DFT results

* ScCu5 (F-43m), Ti_Sc, 1/4 substitution: optPBE-vdW energy of substitution 0.97 eV
* Rb3AuSn4(100) (Pmmn), film 7.1 angstroms in thickness: MACE-MPA-0+D3(BJ) (machine-learned potential) surface energy 0.32 J m⁻²
* BNbO4(110) (F-43m), film 5.4 angstroms in thickness: DFT (LDA) (remark: doubtful: it includes the strain energy of another functional's geometry) surface energy 2.24 J m⁻²
* VMoC (P3m1), Re substituting for Mo, 11.1% Re: SOGGA11 N(E) within ~0.4 eV of EF 0.536 states/eV per atom
* Pb4SnTe5 (I4/mmm): DFT (PBEsol) bulk modulus B 45 GPa
* Mg2Pd8Zn (Cmmm): DFT (r2SCAN) N(E) within ~0.4 eV of EF 0.689 states/eV per atom
* Zr2CoNi(010) (P21/m), film 8.0 angstroms in thickness: DFT (PBEsol) WF 4.06 eV
* Sr2ScBiO6(11-20) (R-3), film 11.6 angstroms in thickness: SCAN+rVV10 theoretical smallest direct gap 1.776 eV
* ordered W0.5Mo0.5S1.25Te0.75 (P3m1), v_Te^0 (site 3 of 3), pure-element reservoirs, 48-atom supercell: PET-OMat-S (machine-learned potential) (remark: doubtful: it includes the strain energy of another functional's geometry) formation energy E_f 1.77 eV
* A15 V3Al: HISS theoretical bandgap 0.00 eV [expt.: band gap 0 eV (A15, a metal, no gap)]
* ordered Sn0.5Ge0.5Se0.75Te0.25 (Pm): hybrid DFT (HSE06) theoretical maximum bandgap in the neighbourhood of the Fermi energy 1.034 eV, theoretical HOMO-LUMO energy gap ΔEHL 1.034 eV
* Ba2ZnGa3Al4 (C222): hybrid DFT (HSE06) N(E) within ~0.4 eV of EF 0.248 states/eV per atom